Relaxed structures from a DFT study of the aqueous cleavage of the Si-O bond of Si(OH)3-OSi(NH2)3 (a cluster model of silicon oxynitride) by HF2⁻; 3 further explicit waters

They can include metastable forms and fragments. Learned potentials proposed many of the starting structures.

The reactants' complex (2 F, 16 H, 3 N, 7 O and 2 Si atoms, charge -1, singlet), relaxed in B3LYP-D4 in a continuum of water:
30
pbc="F F F"
N 2.41 -0.066 -1.326
Si 1.356 0.599 -0.195
N 0.762 -0.853 0.735
N 2.094 1.695 0.875
O -0.031 1.264 -0.709
Si -1.656 1.249 -0.936
O -2.12 2.501 -1.882
O -2.067 -0.075 -1.784
O -2.382 1.389 0.513
F -1.296 -0.049 2.32
F -0.835 -2.182 -0.998
O 0.607 1.439 3.479
O 1.113 -2.467 -2.746
O -2.395 -2.288 1.24
H 3.103 0.514 -1.794
H 2.123 -0.867 -1.9
H 0.051 -0.584 1.459
H 0.255 -1.513 0.091
H 3.089 1.61 1.078
H 1.822 2.676 0.824
H -2.127 3.39 -1.497
H -1.618 -0.934 -1.523
H -1.992 0.852 1.269
H 1.512 -1.375 1.2
H 1.178 1.541 2.69
H -0.149 0.902 3.141
H 0.776 -2.164 -3.602
H 0.342 -2.389 -2.127
H -1.875 -2.322 0.407
H -2.047 -1.49 1.698

The products' complex (2 F, 16 H, 3 N, 7 O and 2 Si atoms, charge -1, singlet), relaxed in B3LYP-D4 in a continuum of water:
30
pbc="F F F"
N 2.003 0.045 1.164
Si 1.283 -1.064 0.04
N 1.484 -0.083 -1.527
N 2.169 -2.505 -0.109
O -0.27 -1.286 0.235
Si -1.312 1.679 1.913
O 0.206 2.081 1.469
O -2.401 2.461 1.008
O -1.505 0.076 2.022
F -2.239 2.129 -1.471
F -1.575 2.245 3.406
O 0.343 2.48 -1.345
O -2.049 -0.516 -1.715
O -1.344 -3.74 0.177
H 2.149 -0.332 2.104
H 2.879 0.487 0.873
H 1.039 0.872 -1.483
H 1.05 -0.57 -2.321
H 3.187 -2.513 -0.112
H 1.784 -3.316 -0.588
H 0.899 1.346 1.419
H -2.367 2.334 -0.003
H -1.034 -0.497 1.319
H 2.469 0.059 -1.785
H -0.636 2.372 -1.497
H 0.403 2.546 -0.37
H -1.406 -0.78 -1.014
H -2.13 0.465 -1.627
H -2.132 -3.65 -0.379
H -0.945 -2.828 0.196

An intermediate (2 F, 16 H, 3 N, 7 O and 2 Si atoms, charge -1, singlet), relaxed in B3LYP-D4 in a continuum of water:
30
pbc="F F F"
N -0.799 -1.091 1.59
Si -1.52 -0.914 -0.077
N -3.113 -0.447 0.258
N -1.525 -2.348 -0.968
O -0.524 0.162 -0.739
Si 0.788 0.569 -1.675
O 0.72 0.437 -3.347
O 1.467 -1.028 -1.512
O 2.131 1.279 -0.928
F 0.09 2.206 -1.813
F -0.253 1.295 2.525
O -0.912 3.073 0.684
O 2.256 0.862 1.858
O 1.956 -1.813 1.065
H -1.36 -1.667 2.226
H 0.149 -1.517 1.523
H -3.805 -0.417 -0.487
H -3.317 0.247 0.974
H -0.699 -2.65 -1.477
H -2.163 -3.114 -0.767
H 0.383 1.236 -3.777
H 2.271 -1.162 -2.032
H 2.092 2.247 -0.941
H -0.645 -0.133 2.04
H -0.596 2.726 -0.171
H -0.661 2.386 1.355
H 2.257 1.051 0.895
H 1.323 1.056 2.144
H 2.179 -0.942 1.466
H 1.831 -1.59 0.108
